DFT (r2SCAN) gives Rb2Cr2O7 (rubidium bichromate) (space group C2/c, monoclinic) a crystal density of 3.29 g/cc, an energy above the convex hull of competing phases of -30 meV/atom and an E_coh per atom of 4.61 eV/atom. Experiment gives Rb2Cr2O7 (triclinic, P-1) a density of 3.12 g/cm³ (single crystal, directly measured density, not X-ray).
RPBE predicts that the (110) surface of B2 NiAl (space group Pm-3m) has a ΔE_ads of undissociated H2O at the RPBE level of -0.15 eV.